Crystal & Symmetry & Case & Functional & Remark & Result \\
\hline
2H-molybdenum diselenide & - & Nb$_{Mo}$ defect & HSE06 & this method missed its lab check & max. stable charge state q 0.00 e; lower limit of the stable charge states -1 e \\
HCOO adsorbed on the Rh(111) surface precovered with 3.0 × 10^14 CH$_2$CHCH$_2$/cm² & - & 1.01 nm² cell & RPBE//rev-vdW-DF2 & the same calculation in rev-vdW-DF2 missed its lab check on clean surfaces & formation energy relative to H$_2$O(g), CH$_4$(g) and H$_2$(g) 2.27 eV; change in adsorption energy relative to the clean surface (positive = weaker binding) 0.27 eV \\
amorphous phase of In-Ga-Zn-O with 2:1:3 cation stoichiometry & - & O atom (bonded to 1 In, 1 Ga and 1 Zn; 2.79 Å from the defect) at an O vacancy holding one H (charge -1; as H on metal; the missing O was bonded to 2 In, 1 Ga and 1 Zn; nearest metals In at 2.1 Å, Zn at 2.1 Å, Ga at 2.1 Å, In at 2.2 Å and Zn at 3.3 Å) & LAK on r²SCAN geometries & such values missed their lab check; a learned potential made the glass; metals trap two of the electrons, and in HSE06 such forms are almost never as stable as charge +1; includes a lasting rearrangement of the glass & C_Q (e²qQ/h) of ¹⁷O 4.31 MHz \\
reaction CH3CH2CH2C* → CH3CH2CHC* + H* on Si-terminated ZrSi2(021) (axes c < a < b) & - & - & rev-vdW-DF2 & not checked against measurements & energy of reaction with all species adsorbed separately 0.07 eV \\
[Pd(H$_2$O)$_4$]^2+ + C$_3$H$_4$N$_2$ <=> [Pd(C$_3$H$_4$N$_2$)(H$_2$O)$_3$]^2+ + H$_2$O (aqueous) & - & ligand, in any protonation state: imidazole & r²SCAN-D4/SMD//B3LYP-D4 with 12 explicit outer waters & the same calculation in ωB97M-V/SMD missed its lab check; the method's mean absolute error on like measurements is 1.9 log units; a structure keeps a stray imaginary mode & log stability constant (log₁₀ K) at 25 °C 11.8 \\
gaseous MoS2 & - & name: molybdenum disulfide & binary-encounter-Bethe (BEB) theory on Hartree-Fock orbitals with an ωB97M-V threshold & not checked against measurements; its ionization threshold is unsure; Hartree-Fock's electronic state may differ from DFT's & electron-impact total ionization cross section (TICS) at 70 eV 12.1 Å²; electron-impact total ionization cross section (TICS) at 100 eV 11.4 Å²; electron-impact total ionization cross section (TICS) at 200 eV 8.65 Å²; electron-impact total ionization cross section (TICS) at 500 eV 4.93 Å²; electron-impact total ionization cross section (TICS) at 1000 eV 2.95 Å² \\
gaseous POBr & - & name: bromooxophosphorus & ωB97M-V//ωB97X-D3(BJ) & not checked against measurements & IE_v 10.80 eV; AIE 10.68 eV; vertical electron affinity EA_v 1.14 eV; adiabatic electron affinity 1.47 eV; E(neutral) − E(anion) at the anion's equilibrium geometry 1.78 eV \\
monoclinic HfO2 & P21/c & Ru on Hf's site & DD-RSH-CAM & - & nearest-neighbor Ru-O distance (charge state +3) 1.89 Å; off-center displacement of Ru (charge state +3) 0.15 Å; nearest-neighbor Ru-O distance (charge state +1) 1.85 Å; off-center displacement of Ru (charge state +1) 0.25 Å; nearest-neighbor Ru-O distance (charge state 0) 1.92 Å; off-center displacement of Ru (charge state 0) 0.22 Å \\
β-silicon nitride & - & Fe$_{Si}$ defect, charge -2, spin 2, about Cs symmetry, nucleus: N with 2 Si at 1.65 Å and 1 Fe at 1.95 Å, 1.95 Å from the atom with the most spin & r²SCAN on HSE06 geometries & in a test radical the isotropic part was over 25% off the all-electron value & ¹⁴N isotropic hyperfine coupling constant 3.87 MHz; ¹⁴N anisotropic hyperfine constant b (A∥ = a + 2b) 0.68 MHz \\
dissociation of Ta(NH$_3$)Cl$_4$* into Ta(NH$_3$)Cl$_3$* and Cl* on N-terminated ε-TaN(10$\bar{1}$1) & - & - & r²SCAN+rVV10//rev-vdW-DF2 & the same calculation in rev-vdW-DF2 missed its lab check; the saddle is mainly another motion than the bond's breaking & activation barrier relative to the adsorbed reactant 0.11 eV \\
SiOH(ads) → OH(ads) + Si(ads) on Si-terminated Mo$_5$Si$_3$(110) & - & - & RPBE//rev-vdW-DF2 & - & activation barrier relative to the adsorbed reactant 1.15 eV \\
fully CH$_3$-functionalized Si(111), one CH$_3$ per top-layer atom & - & surface Si atom (bonded to C and 2 Si, and to O of the adsorbate; 1.6 Å below the adsorbate-free surface's top heavy atom) beside reacted H2O2 (split into H2O (with no bond to the surface) and O (on Si)), coverage 0.87 per nm² & r²SCAN ΔSCF on r²SCAN+rVV10 geometries & other products may be lower & Si 2p3/2 binding energy (referenced to the vacuum level of the adsorbate-free surface, calibrated to one measured line) 103.93 eV; Si 2p3/2 core-level shift with respect to the substrate line 0.88 eV; initial-state term of ΔE$_B$(Si 2p3/2) relative to the substrate line 0.27 eV; final-state relaxation term in BE(Si 2p3/2) − BE(substrate Si 2p3/2) 0.61 eV \\
single Cu adatom on diamond(111), with one H on each top C atom & - & - & r²SCAN+rVV10 & a lower site between the capping atoms may have been missed & nearest-neighbour distance to H at the saddle point for the most facile hop 2.05 Å; vertical distance above the clean surface's outermost atom at the saddle of the minimum-barrier hop 1.56 Å; Bader charge at the transition state for the most favourable hop -0.01 e; abs(m$_s$) of the adatom from Hirshfeld partitioning, saddle point of the lowest-barrier hop 0.75 μB \\
180° polarization domain wall on (21$\bar{3}$0) in wurtzite-structure ZnS & - & an IDB* with a kink every 2½ cells, whose step moves those kinks, at -4% biaxial strain across the polar axis & LDA on r²SCAN+rVV10 geometries & not checked against measurements & σ$_{DW}$ 272.4 mJ/m²; domain-wall motion barrier per unit wall area 136.3 mJ/m² \\
gaseous BCl3(NMe3)⁻ & - & doublet, in loosely held pieces, anion of: trichloro(trimethylamine)boron & ωB97X-D3(BJ) & the ion is at best metastable & zero-point energy 3.478 eV \\
a-Al$_2$O$_3$ with an OH site density of 7.2 sites/nm² & - & reaction C6H5S* + H* → PhSH at a full inhibitor layer of benzenethiol (bound by PhSH + OH* → C6H5S* + H2O; 2.7 per nm²), 1.11 nm² cell & transition-state theory on ωB97M-V//r²SCAN+rVV10 & r2SCAN+rVV10 missed its lab check on layers' densities and losses; one patch of a glass that a learned potential made; the reference surface relaxed to a lower form; the slab has a lower form & Arrhenius activation energy E$_a$,f of the forward step, T = 250 °C 0.32 eV; log10 k$_{fwd}$ (k$_{fwd}$ in s⁻¹) at 250 °C 10.1; log10 k$_r$ (reverse reaction, k$_r$ in s⁻¹) at 250 °C 7.1 \\
bulk ScF3 & Pm-3m & etch reaction ScF3(s) + 2 HCOOH(g) → ScF(HCOO)2(g) + 2 HF(g) & r²SCAN+rVV10 & - & energy change of the overall reaction per etched atom 3.29 eV \\
In-Ga-O in the amorphous phase (In:Ga at. ratio 2:1) & - & Ga atom (bonded to 4 O; 3.14 Å from the defect) at an O vacancy (charge +2; the missing O was bonded to 1 In and 2 Ga; nearest metals Ga at 2.3 Å, Ga at 2.4 Å, In at 2.4 Å, Ga at 3.1 Å and Ga at 3.1 Å) & r2SCAN & such values missed their lab check; a learned potential made the glass; the structure isn't a minimum in HSE06; includes a lasting rearrangement of the glass & C_Q(⁷¹Ga) -7.2 MHz; electric field gradient asymmetry parameter 0.66 \\
bcc niobium & - & - & TASK & not checked against measurements & Fermi surface area (both spin channels included) 77.2 Å⁻²; mean Fermi velocity v$_F$ 7.37 ×10⁵ m/s; electronic density of states at the Fermi energy, N(E$_F$) 1.32 states/(eV atom) \\
Mo(CO)6 adsorbed on TiN(111) with a full monolayer of O at the next N lattice sites and 1/3 ML H bonded to the O & - & coverage 1.08 per nm², intact & r²SCAN+rVV10 & an idealized termination & d$_{min}$(H···O) for O-H···O hydrogen bonds donated by the surface 1.96 Å \\
native oxide of Co metal (wurtzite CoO(0001) model, 5.7 bridging OH groups per nm²) & - & MoCl5 adsorbed, 1.40 nm² cell & transition-state theory on HSE06-D3(BJ)//r²SCAN+rVV10 & not checked against measurements; includes a rearrangement of the surface & Arrhenius E$_{des}$ for intact molecular desorption at 250 °C 4.56 eV; log10(k$_{des}$/s⁻¹) for molecular desorption at 150 °C -36.7; log10(k$_{des}$/s⁻¹) for molecular desorption at 250 °C -26.4; log10(k$_{des}$/s⁻¹) for molecular desorption at 350 °C -19.3; log10(k$_{des}$/s⁻¹) for molecular desorption at 450 °C -14.3 \\
one Al atom on free-standing monolayer 1H-WSe2 with two neighbouring Se vacancies in the upper face & - & where it lands from above, in a periodic sheet of 79 atoms & HSE06+rVV10 on r²SCAN+rVV10 geometries & - & absolute HOMO level on the vacuum scale, atom side -5.37 eV; lowest unoccupied level relative to vacuum on the atom side -4.42 eV \\
wurtzite AlN doped with 4.17% B on the cation sites & - & (0001) film at +2% biaxial strain, one quasi-random Al46B2N48 cell, uniform polarization reversal through the layered hexagonal structure & r²SCAN+rVV10 & - & transition-state cell volume normalised by the number of cation sites 18.66 Å3; c/a ratio at the saddle point 1.387; theoretical band gap E$_g$ (at the transition state) 3.9 eV \\
PHBr$_2$⁺ → PHBr⁺ + Br (gas phase) & - & - & ωB97M-V//ωB97X-D3(BJ) & not checked against measurements & dissociation energy D_0 2.08 eV \\
scandium trialuminide(332) surface & - & L12 structure, unreconstructed, vicinal to (111), lowest-energy edge termination in PBEsol at midway chemical potentials, whose least coordinated atom is Al with 7 neighbours, with 0.33 fewer Sc atoms per period than the crystal and its terraces would have & PBEsol & not checked against measurements & surface formation energy (chemical potentials midway between the pure elements' limits) 1.5 J m⁻² \\
the reaction C2H4* + O* → CH2CH* + OH* on Ir(211) & - & - & rev-vdW-DF2 & not checked against measurements & energy of reaction with all species adsorbed separately -0.08 eV \\
the Si vacancy on Mo/Si-terminated A15 Mo3Si(211) & - & ideal cut, lowest-energy termination & r2SCAN & not checked against measurements; this ideal face wouldn't be stable in equilibrium & effective formation energy (stoichiometric bulk reference, 300 °C) 2.36 eV \\
CaCu5-type LaCu5 & P6/mmm & r2SCAN structure & HSE06 & - & ballistic conductance per unit area across the (0001) plane 0.929 ×10¹⁵ S/m²; ballistic conductance per unit area across the (10$\bar{1}$0) plane 0.574 ×10¹⁵ S/m²; ballistic conductance per unit area across the (11$\bar{2}$0) plane 0.582 ×10¹⁵ S/m²; ballistic conductance per unit area across the (10$\bar{1}$1) plane 0.849 ×10¹⁵ S/m² \\
tetragonal P4mm PbTiO$_3$(001) ferroelectric capacitor with V(001) electrodes under short-circuit boundary conditions & - & 17 cation planes thick, ending in PbO, bcc V strained to fit the film, abrupt single-domain model & LDA on r²SCAN+rVV10 geometries & the same calculation in r2SCAN+rVV10 missed its lab check; the electrode is strained by up to 7.9%; carriers spilled into the film in r2SCAN+rVV10, so barriers and fields reflect a pinned band edge, not the interface; includes any change in the interface's bonding & n-type SBH difference between polarization states (away from minus toward the electrode) -0.02 eV \\
HfO$_2$, tetragonal, S.G. P42/nmc, cation sites 9.38% La and 9.38% P & - & stress-free, one quasi-random Hf26La3P3O64 cell & PBEsol & the same calculation in r2SCAN+rVV10 missed its lab check; the tetragonal cell is distorted, and is tetragonal only on average & one third of the trace of the static dielectric tensor at fixed strain 34.0; lowest eigenvalue of the clamped static dielectric tensor 26.9; intermediate principal component of the static permittivity tensor (clamped) 31.0; maximum principal static dielectric constant, strain-clamped 44.0 \\
amorphous silicon nitride with 20 at.% incorporated H (SiN:H, simulated as Si$_{44}$N$_{62}$H$_{26}$) & - & reaction Si-H + H2S → Si-SH + H2 of one molecule with one Si-H bond, at one 1.48 Å bond picked as typical, with the attacked Si bonded to 2 H and 2 N, and the leaving H to 1 Si & transition-state theory on r²SCAN+rVV10 & not checked against measurements; the glass is a bond-switching model; other bonds change too; may be several orders of magnitude too high; includes the molecule's move from another atom, where it may react more easily; no tunnelling or back reaction & log₁₀ of the elementary-step rate constant in s⁻¹ once the molecule has reached the bond, at 25 °C -4.2 \\
In-Ga-O in the amorphous phase (In:Ga at. ratio 1:1) & - & hydroxyl's O at interstitial H (charge +1) & HSE06 ΔSCF on r²SCAN geometries & a learned potential made the glass; some sites include a lasting rearrangement of the glass & O 1s binding energy shift scatter (1σ, 16 sites) 0.40 eV \\